formula  symmetry  system  functional  remark  result
AlB2-type molybdenum diboride  -  substitutional Sc impurity at the Mo site (Sc_Mo), substitution level 1/8  r²SCAN+SOC  -  substitutional energy -3.14 eV
orthorhombic ordered In₀.₅Ga₁.₅NAs  #35  substitutional Sn impurity at the In site (Sn_In), substitution level 1/4  r²SCAN  -  a-axis lattice constant 7.331 Å; lattice constant b 7.440 Å; c lattice constant 5.175 Å; mean distance between the dopant and its 4 nearest neighbours 2.352 Å; ΔV/V (per-atom volumes) 0.431 %
Y6FeSn2  P-62m  (10-10) surface, 13.9 Å film  r²SCAN  doubtful  vacuum work function 3.20 eV
tetragonal Al₄MoNb₃  #107  -  TM  -  formation energy -0.17 eV atom⁻¹
Hg2ZnSeTe2  Cm  -  HSE  -  computed minimum direct band gap 0.471 eV
monoclinic SnPbSeTe  #10  neutral missing Sn atom (v_Sn), supercell size: 32 atoms, reference: pure elements  r²SCAN  -  formation energy 0.74 eV
monoclinic AgKCsSb  #11  neutral missing Sb atom (v_Sb), 32-atom supercell  GGA-PBEsol  doubtful  total spin magnetic moment of the cell 0.250 Bohr magnetons; maximum site-projected spin moment 0.012 Bohr magnetons
GdPd2SiGe  Cmcm  -  BLYP+U  -  electronic DOS in a window of about ±0.4 eV centered on the Fermi energy 0.505 states/eV per atom; spin polarization P close to the Fermi level -4.99 %; maximum site-projected spin moment 6.907 Bohr magnetons
Sc4TeS3Se  P-1  -  MACE-MPA-0 (machine-learned potential)  -  formation energy -1.73 eV atom⁻¹
tetragonal SnGe₂(100) surface  #119  hydrogen-terminated film, 4.2 Å thick  MACE-MPA-0 (machine-learned potential)  -  excess energy per unit surface area vs. the bulk and free H₂ molecules 0.321 J/m²
TiRu3Al2  P4/mmm  neutral Ru-on-Al antisite, 24-atom cell  GGA-PBEsol  -  electronic DOS in a window of about ±0.4 eV centered on the Fermi energy 0.627 states/eV per atom
monoclinic Ga₂Al₂Mn₃YO₁₂  #12  -  HSE  not the ground state  aggregate shear-wave velocity V_S 4.801 km s⁻¹; Debye temperature from elastic constants 749.3 K